TaPd2Cu (Pmmn); r²SCAN; mean Bader basin volume (Ta) 13.2 Å³; mean Bader basin volume (Pd) 16.5 Å³; mean Bader basin volume (Cu) 12.1 Å³
monoclinic calcium lead actinium oxide (CaPbAc2O6) (P2_1/c, No. 14); r²SCAN; mean Bader basin volume (Ca) 11.1 Å³; mean Bader basin volume (Pb) 13.5 Å³; mean Bader basin volume (Ac) 21.9 Å³; mean Bader basin volume (O) 14.8 Å³
cubic francium sodium scandium fluoride (Fr2NaScF6) (Fm-3m, No. 225); r²SCAN; mean Bader basin volume (Fr) 34.7 Å³; mean Bader basin volume (Na) 9.1 Å³; mean Bader basin volume (Sc) 8.1 Å³; mean Bader basin volume (F) 15.6 Å³
tetragonal Ca-Ag-Zn compound Ca5Ag4Zn (P4/mmm, No. 123); r²SCAN; mean Bader basin volume (Ca) 15.2 Å³; mean Bader basin volume (Ag) 34.9 Å³; mean Bader basin volume (Zn) 33.3 Å³
bodieite (Bi2(SO4)(TeO3)2); r²SCAN; mean Bader basin volume (Bi) 18.2 Å³; mean Bader basin volume (Te) 18.1 Å³; mean Bader basin volume (S) 3.6 Å³; mean Bader basin volume (O) 14.8 Å³
orthorhombic Er-Mn-Sn compound ErMnSn2 (Pbam, No. 55); r²SCAN; mean Bader basin volume (Er) 17.6 Å³; mean Bader basin volume (Mn) 15.1 Å³; mean Bader basin volume (Sn) 28.8 Å³
Mg2Ni3Al9 (C2/c); r²SCAN; mean Bader basin volume (Mg) 6.0 Å³; mean Bader basin volume (Ni) 28.8 Å³; mean Bader basin volume (Al) 12.2 Å³
orthorhombic nickel manganese germanide (Ni2MnGe) (Cmcm, No. 63); r²SCAN; mean Bader basin volume (Ni) 12.7 Å³; mean Bader basin volume (Mn) 11.2 Å³; mean Bader basin volume (Ge) 14.0 Å³
tetragonal Ta-Nb-W compound TaNb6W (P4/mmm, No. 123); r²SCAN; mean Bader basin volume (Ta) 19.4 Å³; mean Bader basin volume (Nb) 16.8 Å³; mean Bader basin volume (W) 21.4 Å³
monoclinic Ac-Ag-In compound Ac2AgIn3 (Cm, No. 8); r²SCAN; mean Bader basin volume (Ac) 29.2 Å³; mean Bader basin volume (Ag) 27.3 Å³; mean Bader basin volume (In) 30.5 Å³
orthorhombic zirconium nickel silicide (Zr2Ni3Si5) (Ibam, No. 72); r²SCAN; mean Bader basin volume (Zr) 13.8 Å³; mean Bader basin volume (Ni) 13.8 Å³; mean Bader basin volume (Si) 13.8 Å³
tetragonal Cu-Ag compound Cu2Ag5 (I4/mmm, No. 139); r²SCAN; mean Bader basin volume (Cu) 12.2 Å³; mean Bader basin volume (Ag) 17.0 Å³
monoclinic K2Zr(C2O4)3·2H2O (C2/c, No. 15); r2SCAN+rVV10; mean Bader basin volume (K) 19.8 Å³; mean Bader basin volume (Zr) 9.9 Å³; mean Bader basin volume (H) 2.0 Å³; mean Bader basin volume (C) 5.2 Å³; mean Bader basin volume (O) 17.0 Å³
cubic La-Ag-Au-Sn compound LaAgAuSn (F-43m, No. 216); r²SCAN; mean Bader basin volume (La) 20.9 Å³; mean Bader basin volume (Ag) 22.1 Å³; mean Bader basin volume (Au) 25.9 Å³; mean Bader basin volume (Sn) 25.1 Å³
Tb3Cu4Ge4 (Immm); r²SCAN; mean Bader basin volume (Tb) 16.7 Å³; mean Bader basin volume (Cu) 14.5 Å³; mean Bader basin volume (Ge) 21.2 Å³
InSe (Pmmn); r2SCAN+rVV10; mean Bader basin volume (In) 22.6 Å³; mean Bader basin volume (Se) 32.2 Å³
tetragonal Hf-Fe-Co compound Hf5FeCo4 (P4/mmm, No. 123); r²SCAN; mean Bader basin volume (Hf) 14.1 Å³; mean Bader basin volume (Fe) 17.4 Å³; mean Bader basin volume (Co) 17.7 Å³
MnSeO4 (Pmn21); r2SCAN+U; mean Bader basin volume (Mn) 10.6 Å³; mean Bader basin volume (Se) 8.1 Å³; mean Bader basin volume (O) 14.3 Å³
Hg2IBr (I4mm); r2SCAN+rVV10; mean Bader basin volume (Hg) 28.3 Å³; mean Bader basin volume (I) 39.9 Å³; mean Bader basin volume (Br) 34.0 Å³
orthorhombic Ba-Pd-Sn compound Ba3Pd9Sn2 (Immm, No. 71); r²SCAN; mean Bader basin volume (Ba) 27.3 Å³; mean Bader basin volume (Pd) 22.0 Å³; mean Bader basin volume (Sn) 22.0 Å³
La2RhSi3 (P6/mmm); r²SCAN; mean Bader basin volume (La) 21.9 Å³; mean Bader basin volume (Rh) 23.9 Å³; mean Bader basin volume (Si) 20.8 Å³
Zr6NbZn5 (Immm); r²SCAN; mean Bader basin volume (Zr) 16.9 Å³; mean Bader basin volume (Nb) 22.9 Å³; mean Bader basin volume (Zn) 20.2 Å³
hexagonal uranium palladium antimonide (UPdSb) (P6_3/mmc, No. 194); r²SCAN; mean Bader basin volume (U) 22.7 Å³; mean Bader basin volume (Pd) 21.6 Å³; mean Bader basin volume (Sb) 26.9 Å³
orthorhombic C6H4INS2 (P2_12_12_1, No. 19); r2SCAN+rVV10; mean Bader basin volume (C) 10.8 Å³; mean Bader basin volume (H) 6.4 Å³; mean Bader basin volume (N) 16.9 Å³; mean Bader basin volume (S) 20.1 Å³; mean Bader basin volume (I) 48.5 Å³